Computed values

MgTiN2 [R-3m] by DD-r²SCANH → computed electronic band gap 1.24 eV
CoRuP2 [P21/m], (101) surface, no spin by r2SCAN → surface energy γ 1.54 J/m2
Mg2TaN3 [C2/m] by r2SCAN → mean atomic volume 10.4 Å³/atom
rhombohedral AlTiO3 [No. 155] by r2SCAN → computed electronic band gap 0.00 eV
orthorhombic TlAlO3 [No. 62] by r²SCAN+rVV10 → crystal density 9.05 g/cm³, energy relative to the most stable decomposition products 29 meV per atom, cohesion energy 5.01 eV/atom
orthorhombic YCd2Ga [No. 51] by r2SCAN → mean atomic volume 22.7 Å³/atom
cubic Fe7Sn [No. 229] by r2SCAN → magnetic moment 2.28 μB/atom
La3Al5O12 [Ia-3d] by r2SCAN → magnetic moment 0.00 μB/atom
LaNiO3 [P21/m] by HSE06 → computed smallest direct gap 2.67 eV, crystal density 6.17 g/cm³, energy relative to the most stable decomposition products 38 meV per atom; vs expt.: LaNiO3 (rhombohedral, R-3c): density 7.219 g/cm³
ScTaN [P63mc] by r2SCAN → enthalpy of formation -1.15 eV/atom
monoclinic Co6NbTe3 [No. 11] by r2SCAN → crystal density 7.52 g/cm³, energy relative to the most stable decomposition products 266 meV per atom, cohesion energy 4.10 eV/atom, total DOS at the Fermi energy 0.32 per eV per atom
rhombohedral LiAg2GaAl2O6 [No. 166], (01-18) face by r2SCAN → ionisation energy 5.28 eV
monoclinic Na3Ga3Te2O12 [No. 3] by r2SCAN → magnetic moment 0.00 μB/atom
orthorhombic Ca2Rh2Hg [No. 71] by r2SCAN → mean atomic volume 21.4 Å³/atom
monoclinic Mg2Al2GeTe3 [No. 4] by a search for surface states (r²SCAN) (remark: may differ on a face or cut of like energy) → semilocal-DFT surface bandgap 1.31 eV
rhombohedral Ti11Ta9Ge6C16Sb2 [No. 166] by PBEsol → mean atomic volume 12.6 Å³/atom
orthorhombic lead pyroarsenate (Pb2As2O7) [No. 74] by r2SCAN → K0 164 GPa
Hg(NO3)2 [Pa-3] by r²SCAN+D4 → rigidity modulus 8 GPa, modulus of elasticity in tension 23 GPa
hexagonal InTa2WSe6 [No. 174], (0001) face by r²SCAN+rVV10 → surface energy γ 0.20 J/m2
rhombohedral HfSnN2 [No. 160] by HSE06 → computed smallest direct gap 2.32 eV
Ca2MnO4 [Pbam], (111) surface by r2SCAN → surface energy γ 0.94 J/m2
trigonal Li14Pt5B10C10 [No. 156] by r²SCAN+D4 → magnetic moment 0.01 μB/atom
EuCo5P3 [Cmcm] by r2SCAN (remark: the magnetic order is undecided) → magnetic moment 0.47 μB/atom
SiAsSe [C2] by r²SCAN+rVV10 → rigidity modulus 18 GPa, modulus of elasticity in tension 44 GPa
monoclinic Li2BeB4C4 [No. 11] by r²SCAN+rVV10 → crystal density 2.27 g/cm³, energy relative to the most stable decomposition products 13 meV per atom, cohesion energy 6.05 eV/atom
CuZr2N3 [P63/mmc] by r2SCAN → enthalpy of formation -1.37 eV/atom
tetragonal Ti2IrO6 [No. 136] by HSE06 → computed smallest direct gap 0.93 eV
monoclinic Al5Si18C20PN4 [No. 6] by HSEsol → enthalpy of formation -0.48 eV/atom
Zn4In3Ga3As6Te4 [Pc] by r²SCAN+rVV10 → K0 60 GPa
Sc18Hf4Zn41 [P1], neutral Hf vacancy by r2SCAN → vacancy-induced change in total magnetic moment 0.00 μ_B
InGaSbAs [P3m1], start: HSE06 by G0W0@HSE06 → minimum direct G0W0 band gap (HSE06 starting point) 0.57 eV, minimum direct gap minus fundamental gap (G0W0 on HSE06) 0.00 eV
tetragonal zinc silicate (Zn2SiO4) [No. 122], (110) face, atoms: as cut by r²SCAN+rVV10 → ionization potential (semilocal DFT) 8.54 eV, semi-local DFT electron affinity (EA) 5.15 eV